Calculated properties

* Be_Ga at the Pt(311)/GaN(10-10) interface, 0.67×10¹⁴ per cm²: r²SCAN (remark: an idealized interface; this method failed its lab check on Si and Ge) change in n-type Schottky barrier height (doped − undoped) 0.02 eV
* a-Si0.9Tm0.1O1.95 deposited on 4H-SiC: r²SCAN with hybrid band edges (remark: a learned potential made the glass; this method failed a lab check: barrier for electrons; 4f levels left out) conduction band offset (barrier for electrons) 2.744 eV
* a-HfO2 with a crystalline Zr3WC4 metal gate, with 4.5 O/nm² at the interface: r²SCAN (remark: a learned potential made the glass; this method failed its lab check) effective workfunction Φ_eff 3.708 eV
* a-Zr0.9Ti0.1O1.22N0.52 deposited on GaN: dielectric-dependent PBE0 (remark: a learned potential made the glass) theoretical electronic band gap of the insulating layer 3.832 eV
* Pnma NiGe(011) on F-43m GaP(110): r²SCAN+rVV10 with HSE06 band edges (remark: this method failed a lab check: a barrier's change between two metals on one substrate) n-type barrier height 1.38 eV, p-type barrier height 0.83 eV
* Fe in place of Al or Ga at the interface of AlN on GaN(0001), 2.85×10¹⁴ per cm²: HSE06 interface segregation energy with respect to a bulk-like site in GaN -0.08 eV, interface segregation energy with respect to a bulk-like site in AlN 0.00 eV, solute energy within AlN referenced to that within GaN -0.08 eV, shift in band alignment of AlN with respect to GaN -0.07 eV
* Lu in contact with ZnS(110): r²SCAN with HSE06 band edges (remark: this method failed a lab check: a barrier's change between two contacts on one III–V crystal; this method failed a lab check: a barrier's change between two nitrides or other such compounds on Si or Ge) n-type barrier height 0.56 eV, p-type barrier height 2.80 eV
* V-terminated cubic perovskite-structured SrVO3(001) covered by Mo(110): r²SCAN+rVV10 interface separation energy 3.52 J/m2, work of adhesion (capped at twice the metal surface energy) 3.52 J/m2, angle of contact 87 °, interface spacing 1.80 Å
* Hf-terminated orthorhombic perovskite-structured SrHfO3(101) covered by Ag(001): r²SCAN+rVV10 (remark: this method failed a lab check: a work of adhesion's change between two substrates) interface separation energy 1.17 J/m2, work of adhesion (capped at twice the metal surface energy) 1.17 J/m2, angle of contact 96 °
* a-Al2Hf2O7 deposited on GaN: r²SCAN with hybrid band edges (remark: a learned potential made the glass) valence band offset (barrier for holes) 1.132 eV
* P63/mmc Nb2AlC(0001)/Pm-3m TaIr3(111) junction: r²SCAN+rVV10 work of separation per unit area 5.70 J/m2, d_min (film–substrate) 2.52 Å, contact potential difference Φ(Nb2AlC) − Φ(TaIr3) -0.67 eV
* 1T-TaS2 contact to 1L Sb2Te3: r²SCAN+rVV10 with HSE06 band edges (remark: this method failed a lab check: a barrier's change between two contacts, against spectra) n-type barrier height 0.444 eV, p-type barrier height 0.29 eV